Computed values

[r2SCAN+rVV10] Si₂Cl₆/m-HfO₂(1̄11) (clean surface), coverage 0.76 per nm², intact (remark: at best metastable, as a reacted form is lower in r2SCAN+rVV10): min. d(Cl–Hf), adsorbate Cl to surface Hf = 2.70 Å, min. d(Si–O), adsorbate Si to surface O = 1.64 Å, largest Si-Cl bond length change upon adsorption = 0.332 Å, largest Δd(Si-Si) on adsorption = 0.048 Å